Computed values

bare RuAl (110) substrate, Ru atom (in C8H10O2Ru; bonded to 6 C, and to 2 Al of the surface) of reacted tricarbonyl(2,3-dimethylbutadiene)ruthenium (split into C8H10O2Ru (on Al and Ru) and CO (on Ru)), coverage 1.00 × 10¹⁴ cm⁻² by r2SCAN ΔSCF on r2SCAN+rVV10 geometries (remark: not checked against measurements; other products may be lower; less sure for a transition metal in a compound) => core-level Ru 3d5/2 binding-energy shift (relative to Ru bonded to 7 C in gaseous Ru(dmbd)(CO)3, after adding the adsorbate-free surface's work function) -2.88 eV, initial-state part of the Ru 3d5/2 shift (relative to Ru bonded to 7 C in gaseous Ru(dmbd)(CO)3, after adding the adsorbate-free surface's work function) -0.40 eV, final-state (screening) part of the Ru 3d5/2 shift (relative to Ru bonded to 7 C in gaseous Ru(dmbd)(CO)3, after adding the adsorbate-free surface's work function) -2.48 eV